Computed values

isolated neutral Sc–Ru atom pair, energies in the center-of-mass system, collision at zero impact parameter, lowest state found; scalar-relativistic MP2 (remark: not checked against measurements; less sure, as one determinant describes the pair poorly; far from CCSD(T), as second order isn't enough); closest-approach distance at 1 eV 1.473 Å; closest-approach distance at 3 eV 1.435 Å
isolated neutral Mn–Co atom pair, energies in the center-of-mass system, collision at zero impact parameter, lowest state found; scalar-relativistic MP2 (remark: not checked against measurements); closest-approach distance at 100 eV 0.899 Å; closest-approach distance at 300 eV 0.703 Å; closest-approach distance at 1000 eV 0.515 Å; closest-approach distance at 3000 eV 0.3599 Å
isolated neutral Y–Tc atom pair, energies in the center-of-mass system, collision at zero impact parameter, lowest state found; scalar-relativistic MP2 (remark: not checked against measurements; less sure, as one determinant describes the pair poorly); closest-approach distance at 1000 eV 0.661 Å
isolated neutral Zr–Ta atom pair, energies in the center-of-mass system, collision at zero impact parameter, lowest state found; scalar-relativistic MP2 (remark: not checked against measurements; lacks spin-orbit coupling, which matters here; far from CCSD(T), as second order isn't enough); closest-approach distance at 1 eV 1.692 Å; closest-approach distance at 3 eV 1.647 Å; closest-approach distance at 10 eV 1.539 Å; closest-approach distance at 30 eV 1.381 Å
isolated neutral C–Na atom pair, energies in the center-of-mass system, collision at zero impact parameter, lowest state found; scalar-relativistic LDA (remark: not checked against measurements); closest-approach distance at 1000 eV 0.2574 Å; closest-approach distance at 3000 eV 0.140 Å
isolated neutral Zn–Os atom pair, energies in the center-of-mass system, collision at zero impact parameter, lowest state found; scalar-relativistic PBE0 (remark: not checked against measurements); closest-approach distance at 300 eV 0.877 Å; closest-approach distance at 1000 eV 0.658 Å; closest-approach distance at 3000 eV 0.4847 Å
isolated neutral S–Lu atom pair, energies in the center-of-mass system, collision at zero impact parameter, lowest state found; scalar-relativistic PBE0 (remark: not checked against measurements); closest-approach distance at 1 eV 1.711 Å; closest-approach distance at 3 eV 1.657 Å; closest-approach distance at 10 eV 1.523 Å; closest-approach distance at 30 eV 1.313 Å; closest-approach distance at 100 eV 1.042 Å; closest-approach distance at 300 eV 0.807 Å
isolated neutral As–Pt atom pair, energies in the center-of-mass system, collision at zero impact parameter, lowest state found; scalar-relativistic ωB97M-V (remark: not checked against measurements; lacks spin-orbit coupling, which matters here); closest-approach distance at 1 eV 1.751 Å; closest-approach distance at 3 eV 1.692 Å; closest-approach distance at 10 eV 1.564 Å; closest-approach distance at 30 eV 1.385 Å; closest-approach distance at 100 eV 1.149 Å
isolated neutral I–Ta atom pair, energies in the center-of-mass system, collision at zero impact parameter, lowest state found; scalar-relativistic MP2 (remark: not checked against measurements; lacks spin-orbit coupling, which matters here; less sure, as one determinant describes the pair poorly); closest-approach distance at 1 eV 2.025 Å; closest-approach distance at 3 eV 1.944 Å
isolated neutral Ba–Hf atom pair, energies in the center-of-mass system, collision at zero impact parameter, lowest state found; scalar-relativistic PBE0 (remark: not checked against measurements); closest-approach distance at 1000 eV 0.750 Å; closest-approach distance at 3000 eV 0.554 Å
isolated neutral Be–Sb atom pair, energies in the center-of-mass system, collision at zero impact parameter, lowest state found; scalar-relativistic CCSD(T) (remark: not checked against measurements); closest-approach distance at 1000 eV 0.3718 Å; closest-approach distance at 3000 eV 0.2318 Å
an isolated pair of neutral P and Ir atoms, lowest electronic state found, head-on collision, by centre-of-mass energy; scalar-relativistic PBE0 (remark: not checked against measurements); closest-approach distance at 1000 eV 0.580 Å; closest-approach distance at 3000 eV 0.4081 Å
isolated neutral Ti–I atom pair, energies in the center-of-mass system, collision at zero impact parameter, lowest state found; scalar-relativistic PBE0 (remark: not checked against measurements); closest-approach distance at 1 eV 1.961 Å; closest-approach distance at 3 eV 1.874 Å; closest-approach distance at 10 eV 1.691 Å; closest-approach distance at 30 eV 1.452 Å; closest-approach distance at 100 eV 1.146 Å; closest-approach distance at 300 eV 0.870 Å
isolated neutral N–Pd atom pair, energies in the center-of-mass system, collision at zero impact parameter, lowest state found; scalar-relativistic MP2 (remark: not checked against measurements); closest-approach distance at 1000 eV 0.431 Å; closest-approach distance at 3000 eV 0.2793 Å
isolated neutral Ru–Cd atom pair, energies in the center-of-mass system, collision at zero impact parameter, lowest state found; scalar-relativistic LDA (remark: not checked against measurements); closest-approach distance at 1 eV 2.025 Å; closest-approach distance at 3 eV 1.903 Å; closest-approach distance at 10 eV 1.699 Å; closest-approach distance at 30 eV 1.458 Å; closest-approach distance at 100 eV 1.181 Å; closest-approach distance at 300 eV 0.931 Å
isolated neutral F–Mo atom pair, energies in the center-of-mass system, collision at zero impact parameter, lowest state found; scalar-relativistic CCSD(T) (remark: not checked against measurements); closest-approach distance at 1000 eV 0.4552 Å